DFT results

Ge3Si4Sn3 (R3m) | LDA+SOC | density of electronic states g(E) within roughly 0.2 eV on either side of the Fermi level 0.068 states/eV per atom
Pt-Pd-Ag-In compound PtPdAgIn (Cmm2) | BEEF-vdW | density of electronic states g(E) within roughly 0.4 eV on either side of the Fermi level 0.330 states/eV per atom